According to DFT (PBE), the (11-20) surface plane of Li2NbBiO6 in R-3 (7.9 Å thick film) has an avg. NN distance r_NN of 1.950 angstrom, a height difference between the highest and lowest nuclei in the film of 7.237 angstrom and a minimum atomic pair distance r_min of 1.775 angstrom.
At the DFT (PBEsol) level, the (110) surface plane of bcc vanadium metal (10.5 Å thick film) shows an avg. NN distance r_NN of 2.484 angstrom, a height difference between the highest and lowest nuclei in the film of 8.111 angstrom and a minimum atomic pair distance r_min of 2.466 angstrom.
According to DFT (PBEsol), the (11-20) surface plane of In2GaSb3 in P3m1 (9.0 Å thick film) has an avg. NN distance r_NN of 2.724 angstrom, a height difference between the highest and lowest nuclei in the film of 7.607 angstrom and a minimum atomic pair distance r_min of 2.635 angstrom.
At the DFT (PBE) level, the (11-20) surface plane of Ga2PSb in R3m (8.3 Å thick film) shows an avg. NN distance r_NN of 2.448 angstrom, a height difference between the highest and lowest nuclei in the film of 7.285 angstrom and a minimum atomic pair distance r_min of 2.359 angstrom.